DFT results

[PBEsol + non-self-consistent spin-orbit coupling on rescaled r2SCAN geometries] Al3Hf (I4/mmm), free-standing 2.35 nm thick (112) film, D022 structure, 10 atomic layers, 300 K, current along [1-10] (remark: not checked against measurements): ballistic conductance per width G/W at -0.2 eV relative to the Fermi level = 8.85 G₀/nm, ballistic conductance per width G/W at -0.1 eV relative to the Fermi level = 8.70 G₀/nm, ballistic conductance per width G/W at +0.1 eV relative to the Fermi level = 8.04 G₀/nm, ballistic conductance per width G/W at +0.2 eV relative to the Fermi level = 7.87 G₀/nm
[PBEsol on rescaled r2SCAN geometries] ZrN (Fm-3m), free-standing 1.78 nm thick (110) film, 11 atomic layers, 300 K, current along [001] (remark: not checked against measurements): ballistic conductance per width G/W at -0.2 eV relative to the Fermi level = 18.2 G₀/nm, ballistic conductance per width G/W at -0.1 eV relative to the Fermi level = 18.9 G₀/nm, ballistic conductance per width G/W at +0.1 eV relative to the Fermi level = 20.5 G₀/nm, ballistic conductance per width G/W at +0.2 eV relative to the Fermi level = 20.8 G₀/nm
[r2SCAN on rescaled PBEsol geometries] platinum (Fm-3m, cubic), freestanding 0.68 nm (111) film, 3 atomic planes, ordered array of 7.5 F adatoms per nm² on the upper surface, at 300 K, current flow in the [1-21] direction (remark: not checked against measurements): ballistic conductance per width G/W at -0.2 eV relative to the Fermi level = 13.8 G₀/nm, ballistic conductance per width G/W at -0.1 eV relative to the Fermi level = 14.7 G₀/nm, ballistic conductance per width G/W at +0.1 eV relative to the Fermi level = 11.9 G₀/nm, ballistic conductance per width G/W at +0.2 eV relative to the Fermi level = 10.7 G₀/nm
[PBEsol + non-self-consistent spin-orbit coupling on rescaled r2SCAN geometries] Pd2Al3 (P-3m1, trigonal), freestanding 0.8 nm (10-10) film, thickness 7 atomic layers, two Al-terminated surfaces, T = 300 K, I ∥ [0001] (remark: not checked against measurements): ballistic conductance per unit width = 3.15 G₀/nm, ballistic conductance per unit cross-sectional area = 0.305 ×10¹⁵ S/m², ballistic conductance per unit area relative to bulk = 0.678, ratio of electrical conductivity to that of the bulk for a common constant relaxation time = 0.533